Relaxed structures from a DFT study of SiH3(NMe2) adsorbed on α-cristobalite SiO2(101) with 4.9 Cl per nm²

They can include metastable forms and reference structures, such as a clean host or a free molecule. Learned potentials proposed many of the starting structures, and made any amorphous part.

A slab (C2Cl8H17NO56Si33), relaxed in r2SCAN+rVV10 with the first 40 atoms held:
117
Lattice="12.8567 0 0 -2.0524 12.6918 0 0 0 30" pbc="T T F"
H 7.08 2.814 5
H 3.353 5.987 5
H -0.375 9.16 5
H 8.755 12.333 5
H 1.73 0.184 5.474
H 10.859 3.357 5.474
H 7.132 6.53 5.474
H 3.405 9.703 5.474
O 5.86 1.102 6.332
O 2.133 4.275 6.332
O 11.262 7.448 6.332
O 7.535 10.621 6.332
Si 6.589 2.542 6.355
Si 2.862 5.715 6.355
Si -0.866 8.888 6.355
Si 8.264 12.061 6.355
Si 2.254 0.294 6.843
O 9.267 0.518 6.773
Si 11.383 3.467 6.843
O 5.539 3.691 6.773
Si 7.656 6.64 6.843
O 1.812 6.864 6.773
Si 3.929 9.813 6.843
O 10.941 10.037 6.773
O 0 2.816 6.898
O 9.129 5.989 6.898
O 5.402 9.162 6.898
O 1.675 12.335 6.898
Si 5.232 0.017 7.345
O 2.383 1.84 7.29
Si 1.505 3.19 7.345
O 11.512 5.013 7.29
Si 10.634 6.363 7.345
O 7.785 8.186 7.29
Si 6.907 9.536 7.345
O 4.058 11.358 7.29
O 7.806 2.577 7.414
O 4.078 5.75 7.414
O 0.351 8.923 7.414
O 9.48 12.096 7.414
Si 9.104 1.718 7.843
Si 5.376 4.891 7.842
Si 1.649 8.064 7.842
Si 10.778 11.238 7.842
O 10.407 2.674 7.865
O 6.679 5.847 7.865
O 2.952 9.02 7.865
O -0.774 12.192 7.865
O 5.263 0.644 8.835
O 1.539 3.825 8.833
O 10.668 6.99 8.835
O 6.941 10.163 8.836
O 8.908 1.111 9.323
O 5.177 4.285 9.322
O 1.451 7.456 9.321
O 10.578 10.639 9.325
Si 4.77 0.386 10.349
Si 1.04 3.554 10.343
Si 10.172 6.732 10.348
Si 6.446 9.905 10.35
O 0.317 2.112 10.36
O 9.437 5.297 10.392
O 5.709 8.469 10.387
O 1.99 11.639 10.394
O 11.046 0.614 10.8
Si 9.572 1.274 10.788
O 3.726 1.538 10.78
O 7.316 3.784 10.794
Si 5.842 4.445 10.787
O -0.005 4.701 10.788
O 3.591 6.956 10.795
Si 2.116 7.613 10.786
O 9.132 7.888 10.775
O -0.138 10.136 10.791
Si -1.612 10.796 10.789
O 5.408 11.062 10.782
O 9.722 2.832 11.185
O 5.993 6.001 11.19
O 2.261 9.169 11.19
O -1.467 12.348 11.207
Si 12.532 0.982 11.314
Si 8.8 4.144 11.318
Si 5.075 7.318 11.318
Si 1.347 10.488 11.318
O 6.021 0.455 11.366
O 2.288 3.618 11.367
O 11.425 6.795 11.364
O 7.694 9.962 11.371
O 8.616 0.521 11.841
Si 3.571 2.758 11.831
O 4.889 3.685 11.839
Si -0.155 5.927 11.833
O 1.167 6.848 11.836
Si 8.978 9.102 11.833
O 10.299 10.024 11.839
Si 5.25 12.284 11.831
Cl 12.482 1.639 13.222
Cl 8.73 4.74 13.249
Cl 5.012 7.926 13.245
Cl 1.276 11.084 13.249
Cl 3.302 2.071 13.708
Cl -0.432 5.261 13.714
Cl 8.726 8.396 13.704
Cl 4.966 11.599 13.706
H 8.398 11.7 13.673
H 10.783 11.084 14.225
Si 8.253 11.943 15.131
C 10.975 11.409 15.249
H -1.005 12.068 15.233
H 9.554 0.507 15.387
H 7.443 10.824 15.7
H -1.621 10.519 15.842
N 9.828 12.114 15.78
H 0.104 0.611 17.131
C 10.037 12.636 17.113
H 11.221 0.52 17.439
H 10.213 11.841 17.853

A slab (C2Cl8H17NO56Si33), relaxed in r2SCAN+rVV10 with the first 40 atoms held:
117
Lattice="12.8567 0 0 -2.0524 12.6918 0 0 0 30" pbc="T T F"
H 7.08 2.814 5
H 3.353 5.987 5
H -0.375 9.16 5
H 8.755 12.333 5
H 1.73 0.184 5.474
H 10.859 3.357 5.474
H 7.132 6.53 5.474
H 3.405 9.703 5.474
O 5.86 1.102 6.332
O 2.133 4.275 6.332
O 11.262 7.448 6.332
O 7.535 10.621 6.332
Si 6.589 2.542 6.355
Si 2.862 5.715 6.355
Si -0.866 8.888 6.355
Si 8.264 12.061 6.355
Si 2.254 0.294 6.843
O 9.267 0.518 6.773
Si 11.383 3.467 6.843
O 5.539 3.691 6.773
Si 7.656 6.64 6.843
O 1.812 6.864 6.773
Si 3.929 9.813 6.843
O 10.941 10.037 6.773
O 0 2.816 6.898
O 9.129 5.989 6.898
O 5.402 9.162 6.898
O 1.675 12.335 6.898
Si 5.232 0.017 7.345
O 2.383 1.84 7.29
Si 1.505 3.19 7.345
O 11.512 5.013 7.29
Si 10.634 6.363 7.345
O 7.785 8.186 7.29
Si 6.907 9.536 7.345
O 4.058 11.358 7.29
O 7.806 2.577 7.414
O 4.078 5.75 7.414
O 0.351 8.923 7.414
O 9.48 12.096 7.414
Si 9.104 1.719 7.843
Si 5.376 4.891 7.842
Si 1.649 8.064 7.842
Si 10.778 11.237 7.841
O 10.408 2.673 7.866
O 6.679 5.847 7.865
O 2.953 9.02 7.865
O -0.775 12.193 7.866
O 5.264 0.643 8.836
O 1.538 3.816 8.836
O 10.669 7.004 8.831
O 6.94 10.162 8.835
O 8.906 1.124 9.329
O 5.179 4.283 9.321
O 1.449 7.458 9.322
O 10.577 10.627 9.319
Si 4.77 0.381 10.349
Si 1.043 3.552 10.348
O 9.448 5.275 10.333
Si 10.168 6.721 10.338
Si 6.444 9.901 10.347
O 0.317 2.112 10.386
O 5.706 8.467 10.39
O 1.983 11.636 10.385
O 11.043 0.62 10.801
Si 9.568 1.278 10.796
O 3.731 1.536 10.785
O 7.317 3.786 10.796
Si 5.843 4.446 10.786
O -0.003 4.701 10.782
O 3.586 6.953 10.796
Si 2.112 7.614 10.788
O 9.119 7.86 10.793
O -0.137 10.124 10.789
Si -1.613 10.779 10.783
O 5.405 11.057 10.776
O 9.71 2.83 11.219
O 5.993 6.003 11.184
O 2.262 9.169 11.194
O -1.468 12.335 11.189
Si 12.533 0.965 11.317
Si 8.804 4.159 11.303
Si 5.071 7.315 11.317
Si 1.346 10.487 11.315
O 6.019 0.439 11.369
O 2.291 3.619 11.37
O 11.413 6.78 11.364
O 7.697 9.961 11.363
O 8.623 0.5 11.842
Si 3.575 2.759 11.833
O 4.887 3.691 11.837
Si -0.159 5.923 11.83
O 1.157 6.851 11.837
Si 8.973 9.092 11.833
O 10.298 10.009 11.832
Si 5.249 12.271 11.833
Cl 12.481 1.567 13.247
Cl 8.758 4.865 13.194
Cl 5.003 7.911 13.248
Cl 1.275 11.1 13.241
H 6.732 2.144 13.629
Cl 3.303 2.078 13.711
Cl -0.429 5.239 13.708
Cl 8.696 8.44 13.719
Cl 4.99 11.563 13.703
H 9.064 1.31 14.43
H 10.142 2.637 14.879
Si 6.628 2.507 15.068
C 9.341 1.98 15.245
H 5.867 3.772 15.232
H 5.852 1.418 15.73
N 8.204 2.76 15.678
H 9.756 1.367 16.058
H 9.316 4.417 16.337
C 8.525 3.74 16.69
H 7.65 4.344 16.932
H 8.882 3.273 17.617

A slab (C2Cl8H17NO56Si33), relaxed in r2SCAN+rVV10 with the first 40 atoms held:
117
Lattice="12.8567 0 0 -2.0524 12.6918 0 0 0 30" pbc="T T F"
H 7.08 2.814 5
H 3.353 5.987 5
H -0.375 9.16 5
H 8.755 12.333 5
H 1.73 0.184 5.474
H 10.859 3.357 5.474
H 7.132 6.53 5.474
H 3.405 9.703 5.474
O 5.86 1.102 6.332
O 2.133 4.275 6.332
O 11.262 7.448 6.332
O 7.535 10.621 6.332
Si 6.589 2.542 6.355
Si 2.862 5.715 6.355
Si -0.866 8.888 6.355
Si 8.264 12.061 6.355
Si 2.254 0.294 6.843
O 9.267 0.518 6.773
Si 11.383 3.467 6.843
O 5.539 3.691 6.773
Si 7.656 6.64 6.843
O 1.812 6.864 6.773
Si 3.929 9.813 6.843
O 10.941 10.037 6.773
O 0 2.816 6.898
O 9.129 5.989 6.898
O 5.402 9.162 6.898
O 1.675 12.335 6.898
Si 5.232 0.017 7.345
O 2.383 1.84 7.29
Si 1.505 3.19 7.345
O 11.512 5.013 7.29
Si 10.634 6.363 7.345
O 7.785 8.186 7.29
Si 6.907 9.536 7.345
O 4.058 11.358 7.29
O 7.806 2.577 7.414
O 4.078 5.75 7.414
O 0.351 8.923 7.414
O 9.48 12.096 7.414
Si 9.103 1.718 7.842
Si 5.377 4.892 7.843
Si 1.649 8.065 7.841
Si 10.778 11.237 7.842
O 10.407 2.673 7.866
O 6.679 5.848 7.865
O 2.953 9.02 7.865
O -0.775 12.193 7.865
O 5.264 0.645 8.835
O 1.534 3.817 8.835
O 10.672 7.001 8.831
O 6.938 10.162 8.835
O 8.901 1.11 9.321
O 5.188 4.29 9.327
O 1.447 7.457 9.32
O 10.58 10.631 9.323
Si 4.773 0.383 10.349
Si 1.041 3.554 10.348
O 9.445 5.282 10.342
Si 10.172 6.723 10.34
Si 6.445 9.903 10.349
O 0.319 2.112 10.389
O 5.713 8.465 10.39
O 1.988 11.637 10.386
O 11.047 0.608 10.781
Si 9.572 1.268 10.783
O 3.731 1.535 10.785
O 7.322 3.792 10.814
Si 5.847 4.448 10.795
O -0.004 4.702 10.786
O 3.588 6.954 10.788
Si 2.113 7.615 10.783
O 9.124 7.867 10.787
O -0.135 10.128 10.792
Si -1.611 10.784 10.788
O 5.405 11.055 10.785
O 9.723 2.824 11.184
O 5.989 6.003 11.207
O 2.265 9.17 11.189
O -1.467 12.338 11.2
Si 12.527 0.966 11.316
Si 8.819 4.15 11.304
Si 5.068 7.319 11.318
Si 1.349 10.488 11.316
O 6.024 0.446 11.365
O 2.294 3.624 11.363
O 11.416 6.782 11.368
O 7.7 9.963 11.364
O 8.629 0.503 11.838
Si 3.572 2.758 11.83
O 4.887 3.687 11.84
Si -0.155 5.925 11.833
O 1.162 6.853 11.834
Si 8.975 9.093 11.831
O 10.299 10.011 11.836
Si 5.253 12.278 11.834
Cl 12.444 1.577 13.242
Cl 8.816 4.803 13.213
Cl 4.978 7.936 13.243
Cl 1.284 11.097 13.243
Cl 3.288 2.084 13.709
H 6.707 2.194 13.672
Cl -0.412 5.25 13.715
Cl 8.692 8.423 13.712
Cl 4.984 11.585 13.708
H 5.355 4.352 14.398
H 6.375 5.698 14.923
Si 6.963 2.206 15.139
C 5.907 4.758 15.247
H 8.316 1.67 15.433
N 6.912 3.82 15.697
H 5.959 1.288 15.753
H 5.181 5.002 16.035
H 8.253 5.268 16.415
C 7.762 4.34 16.743
H 8.54 3.621 16.999
H 7.2 4.572 17.659
